DFT results

According to HSE06, C on O's site next to In on Hf's site in monoclinic HfO2 [P21/c] (charge 0, spin 1/2, on the O site with 3 Hf at a mean 2.08 Å, about C1 symmetry, nucleus: In with 5 O at 2.05 to 2.42 Å and 1 C at 2.10 Å, part of the defect, 2.1 Å from the atom with the most spin) has an e²Qq/h of ¹¹⁵In of -499 MHz, a nuclear quadrupole coupling asymmetry η of 0.38, a Voronoi spin population of the atom of -0.001 electrons, a spin-up minus spin-down s occupation in the atom's PAW sphere of -0.012 electrons, a p-orbital spin population in the atom's PAW sphere of -0.001 electrons and an integrated d spin density inside the atomic PAW sphere of 0.005 electrons.
According to ωB97M-V//r2SCAN+rVV10, the reaction Zr(CH3COO)3* + F* → Zr vacancy + ZrF(CH3COO)3(g) at a top Zr atom (originally bonded to 6 F) on ZrF$_{4}$(100) in the β phase (1.54 nm² supercell) (remark: not checked against measurements) has a desorption energy (E$_{des}$) of the etch product of 5.24 eV.
According to RPBE on rescaled r2SCAN geometries, an excess oxygen atom in a-Ti$_{38}$B$_{25}$N$_{37}$ (in one cell, at the highest saddle of the easiest endless path, with nearby atoms B 1.49, B 1.69, B 1.73, Ti 2.04, Ti 2.61 Å away, without zero-point energy) (remark: not checked against measurements; a site's energy may be too low, if the glass itself settled; a most stable site has a host atom moved to another place, and a lower one may have been missed; for H in metallic glasses such barriers are mostly above the measured ones; a learned potential made the glass) has an activation energy for diffusion of 3.20 eV.
At the r2SCAN level, an In atom (bonded to 4 O; to 5 O without the defect; 2.24 Å from the defect) at an O vacancy (charge 0; the missing O was bonded to 3 In and 1 Zn; nearest metals In at 1.2 Å, In at 2.2 Å, In at 2.4 Å, Zn at 2.6 Å and In at 3.6 Å) in amorphous In-Zn mixed oxide with a molar In-to-Zn ratio of 2:1 (remark: not checked against measurements; a learned potential made the glass; it may ionize in a larger cell; with the core hole its sign may differ) shows a ΔE$_{B}$(In 1s, initial state) with respect to the pristine-film In average of 0.14 eV and an initial-state contribution to the In 1s binding energy shift, referenced to the same atom with no defect present of 0.50 eV.
At the r2SCAN ΔSCF level, the nitrogen–bismuth complex ($\mathrm{N_{Ge}}$–$\mathrm{Bi_{Ge}}$) in alpha-Ge (at the measured lattice, charge 0, atom: N with 3 Ge at 1.95 to 1.96 Å, part of the defect) (remark: such values missed their lab check; one k-point can split like atoms by about 0.3 eV) shows a ΔE$_{B}$(N 1s) relative to N_Ge (q = -1) of 0.28 eV, a N 1s initial-state CLS vs. N_Ge (q = -1) of 0.28 eV and a final-state component of the N 1s CLS (vs. N_Ge with q = -1) of 0.00 eV.
According to r2SCAN, a carbon self-interstitial ($\mathrm{C_{i}}$) in beta-SiC (3C polytype, charge 0, D2d symmetry, atom: the defect's C, with 1 C and 2 Si as neighbours) (remark: the ground state's spin is unsure) has an on-site force constant along the stiffest axis (all other atoms fixed) of 50.3 eV/Å², an intermediate principal value of the onsite force-constant tensor Φ$_{ii}$ (all other atoms clamped) of 37.9 eV/Å² and a lowest eigenvalue of the single-atom Hessian (all other atoms frozen) of 4.74 eV/Å².
At the r2SCAN + Landauer transport level, the Σ37 (43-70) twin boundary in WC-type TaN (remark: this method missed its lab check on pure metals' clean boundaries; sensitive to the cell, as the crystal has few channels) shows a RA product of 348 fΩ m², a 1 − T̄ (T̄ = mean electron transmission probability) of 92.4 % and a Landauer conductance per unit cross-sectional area of 0.002655 ×10¹⁵ S/m².
According to RPBE//rev-vdW-DF2, the surface reaction SiH$_{2}$Cl$_{2}$* → SiHCl$_{2}$* + H* over NiSi(111) (Ni/Si termination) at an iPr-dad coverage of 0.6 per nm² (1.54 nm² cell, iPr-dad: 1,4-diisopropyl-1,4-diazabutadiene) has an E$_{a}$,rev (from separately adsorbed products) of 1.61 eV and a saddle-point energy with respect to the gaseous reactant of 0.61 eV.
At the r2SCAN with half a core hole level, an O atom (neighbours Zn at 1.96 Å (which has 4 O), Zn at 1.98 Å (4 O), In at 2.14 Å (5 O), In at 2.46 Å (5 O); 3.73 Å from the defect) at an O vacancy (charge +2; the missing O was bonded to 5 Zn; nearest metals Zn at 2.0 Å, Zn at 2.1 Å, Zn at 2.1 Å, Zn at 2.5 Å and Zn at 2.5 Å) in amorphous In-Zn mixed oxide with a molar In-to-Zn ratio of 1:2 (1 eV line broadening, absolute energy scale set by the measured peak of ZnO) (remark: not checked against measurements; a learned potential made the glass; includes a lasting rearrangement of the glass) shows a σ$_{peak}$ (O K-edge absorption, 1st of 2 peaks) of 0.87 Mb and a cross section at the 2nd of 2 maxima in the O K-edge NEXAFS of 1.09 Mb.
According to RPBE//rev-vdW-DF2, Hf(NH3)CpCl3 adsorbed on Hf/N-terminated HfN(100) (remark: the same calculation in rev-vdW-DF2 missed its lab check; an adsorbate's ring lies on the surface, and has nearly left its metal) has a reaction energy of formation from solid hafnium and the gases CH$_{4}$, HCl, NH$_{3}$ and H$_{2}$ of -0.54 eV.
At the PBEsol on r2SCAN geometries level, niobium-site iridium ($\mathrm{Ir_{Nb}}$) in NbN [P$\bar{6}$m2, hexagonal] (remark: not checked against measurements) shows a solution energy of Ir relative to bulk Ir and bulk Nb of 4.59 eV.
According to LC-ωPBE-D3(BJ)/SMD//B3LYP-D4, Si-C cleavage by NH$_{2}$O⁻(aq) in SiF$_{3}$-CH$_{2}$SiH$_{3}$ (cluster model for SiC or SiCO) (plus 3 explicit H2O, etchant conc. 1 M, proceeding associatively) (remark: this method missed its lab check) has a Gibbs free energy of the fourth transition state (H transfer) relative to the separated reactants at 25 °C of 66.6 kJ mol⁻¹, a relative Gibbs energy of intermediate 4 (adduct, 25 °C, separated reactants taken as zero) of -26.6 kJ mol⁻¹, a Gibbs energy of the fifth transition state relative to the separated reactants (Si-C breaks and H transfer, 25 °C) of 47.3 kJ/mol and a ΔG of the product complex vs. separated reactants (25 °C) of -135.1 kJ mol⁻¹.